Within DFT-PBEsol, lanthanum-doped HfO2, antipolar orthorhombic phase (Pbca), 6.25% of cation sites doped, 1.56% of oxygen sites vacant as compensation (epitaxially strained to the (111) plane of the polar phase at 0% biaxial strain, in its own lowest-energy orientation, single Hf30La2O63 SQS) (remark: not checked against measurements) is found to have a pseudocubic lattice parameter, shortest axis of 5.023 Å, a median of the three pseudocubic lattice parameters of 5.085 Å and a longest edge of the pseudocubic cell of 5.249 Å.

non-polar orthorhombic (Pbcn) Hf0.5Zr0.5O2 with Sr on 6.25% of the cation sites and Nb on 12.5% of the cation sites (stress-free, one quasi-random Hf13Zr13Nb4Sr2O64 cell) was studied in r2SCAN+rVV10 (remark: not checked against measurements), where its pseudocubic lattice parameter, shortest axis equals 5.010 Å, its median of the three pseudocubic lattice parameters equals 5.170 Å and its longest edge of the pseudocubic cell equals 5.551 Å.

polar Pca2₁ ZrO2 containing Er on 6.25% of cation sites together with compensating O-site vacancies on 1.56% of O sites (epitaxially strained to the (001) plane of the polar phase at +2% biaxial strain, in its own lowest-energy orientation, single Zr30Er2O63 SQS) was studied in DFT-PBEsol (remark: not checked against measurements), where its pseudocubic lattice parameter, shortest axis equals 5.004 Å, its median of the three pseudocubic lattice parameters equals 5.166 Å and its longest edge of the pseudocubic cell equals 5.370 Å.

Within DFT (LDA), tetragonal P42/nmc Hf0.75Zr0.25O2 with Gd substituting 6.25% of the cation sites and charge-compensating vacancies on 1.56% of the O sites (stress-free, Hf23Zr7Gd2O63 SQS supercell, one configuration) (remark: not checked against measurements) is found to have a pseudocubic lattice parameter, shortest axis of 5.033 Å, a median of the three pseudocubic lattice parameters of 5.056 Å and a longest edge of the pseudocubic cell of 5.078 Å.

Within DFT (LDA), europium-doped Hf0.5Zr0.5O2, antipolar orthorhombic phase (Pbca), 18.8% of cation sites doped, 4.69% of oxygen sites vacant as compensation (stress-free, Hf13Zr13Eu6O61 SQS supercell, one configuration) (remark: not checked against measurements; the antipolar phase is strongly distorted; a more distorted form of the stress-free antipolar phase is lower) is found to have a pseudocubic lattice parameter, shortest axis of 5.071 Å, a median of the three pseudocubic lattice parameters of 5.105 Å and a longest edge of the pseudocubic cell of 5.185 Å.

tetragonal (P42/nmc) HfO2 with La on 3.12% of the cation sites and V on 3.12% of the cation sites (stress-free, one quasi-random Hf30LaVO64 cell) was studied in DFT-r2SCAN (remark: not checked against measurements; the tetragonal cell is distorted, and is tetragonal only on average), where its pseudocubic lattice parameter, shortest axis equals 5.080 Å, its median of the three pseudocubic lattice parameters equals 5.090 Å and its longest edge of the pseudocubic cell equals 5.240 Å.

Within DFT-PBEsol, Al- and Ta-codoped o-Hf0.5Zr0.5O2 (Pca2₁), Al at 6.25% and Ta at 6.25% of the cation sublattice (epitaxially strained to the (001) plane of the polar phase at 0% biaxial strain, in its own lowest-energy orientation, single Hf14Zr14Al2Ta2O64 SQS) (remark: not checked against measurements) is found to have a pseudocubic lattice parameter, shortest axis of 4.996 Å, a median of the three pseudocubic lattice parameters of 5.032 Å and a longest edge of the pseudocubic cell of 5.243 Å.

Within r2SCAN+rVV10, antipolar orthorhombic (Pbca) HfO2 with Al on 6.25% of the cation sites, Gd on 6.25% of the cation sites and compensating vacancies on 3.12% of the O sites (stress-free, one quasi-random Hf28Al2Gd2O62 cell) (remark: not checked against measurements) is found to have a pseudocubic lattice parameter, shortest axis of 5.018 Å, a median of the three pseudocubic lattice parameters of 5.054 Å and a longest edge of the pseudocubic cell of 5.202 Å.

P21/c Hf0.5Zr0.5O2 with 18.8% of the cations replaced by Tb, charge-balanced by O vacancies at 4.69% site concentration (stress-free, Hf13Zr13Tb6O61 SQS supercell, one configuration) was studied in DFT-r2SCAN (remark: not checked against measurements), where its pseudocubic lattice parameter, shortest axis equals 5.212 Å, its median of the three pseudocubic lattice parameters equals 5.235 Å and its longest edge of the pseudocubic cell equals 5.356 Å.

tetragonal P42/nmc ZrO2 with Al substituting 12.5% of the cation sites and charge-compensating vacancies on 3.12% of the O sites (epitaxially strained to the (001) plane of the polar phase at -2% biaxial strain, in its own lowest-energy orientation, single Zr28Al4O62 SQS) was studied in r2SCAN+rVV10 (remark: not checked against measurements; the tetragonal cell is distorted, and is tetragonal only on average), where its pseudocubic lattice parameter, shortest axis equals 4.926 Å, its median of the three pseudocubic lattice parameters equals 5.138 Å and its longest edge of the pseudocubic cell equals 5.186 Å.

monoclinic (P21/c) ZrO2 with Al on 3.12% of the cation sites and H on 1.56% of the anion sites (stress-free, one quasi-random Zr31AlO63H cell) was studied in r2SCAN+rVV10 (remark: not checked against measurements), where its pseudocubic lattice parameter, shortest axis equals 5.131 Å, its median of the three pseudocubic lattice parameters equals 5.207 Å and its longest edge of the pseudocubic cell equals 5.310 Å.

Within DFT-HSE06, O-deficient Mg-doped monoclinic HfO2 (P21/c), 3.12% of cations replaced by Mg, 1.56% of O sites vacant to balance the dopant and 1.56% more vacant and uncompensated (stress-free, Hf31MgO62 SQS supercell, one configuration) (remark: not checked against measurements) is found to have a pseudocubic lattice parameter, shortest axis of 5.128 Å, a median of the three pseudocubic lattice parameters of 5.164 Å and a longest edge of the pseudocubic cell of 5.294 Å.

polar orthorhombic (Pca21) Hf0.5Zr0.5O2 (epitaxially strained to the (101) plane of the polar phase at +3% biaxial strain, in its own lowest-energy orientation, single Hf16Zr16O64 SQS) was studied in DFT-PBEsol (remark: not checked against measurements), where its pseudocubic lattice parameter, shortest axis equals 5.066 Å, its median of the three pseudocubic lattice parameters equals 5.185 Å and its longest edge of the pseudocubic cell equals 5.261 Å.

Within DFT (LDA), m-Hf0.5Zr0.5O2 (space group P21/c) with substitutional Y at 6.25% of cation sites and Cl at 3.12% of anion sites (stress-free, Hf15Zr15Y2O62Cl2 SQS supercell, one configuration) (remark: not checked against measurements) is found to have a pseudocubic lattice parameter, shortest axis of 5.092 Å, a median of the three pseudocubic lattice parameters of 5.212 Å and a longest edge of the pseudocubic cell of 5.228 Å.

m-Hf0.5Zr0.5O2 (space group P21/c) with substitutional Al at 3.12% of cation sites and H at 1.56% of anion sites (stress-free, Zr16Hf15AlO63H SQS supercell, one configuration) was studied in DFT-r2SCAN (remark: not checked against measurements), where its pseudocubic lattice parameter, shortest axis equals 5.133 Å, its median of the three pseudocubic lattice parameters equals 5.184 Å and its longest edge of the pseudocubic cell equals 5.323 Å.

tetragonal (P42/nmc) ZrO2 with Sc on 3.12% of the cation sites and H on 1.56% of the anion sites (stress-free, one quasi-random Zr31ScO63H cell) was studied in r2SCAN+rVV10 (remark: not checked against measurements), where its pseudocubic lattice parameter, shortest axis equals 5.079 Å, its median of the three pseudocubic lattice parameters equals 5.079 Å and its longest edge of the pseudocubic cell equals 5.194 Å.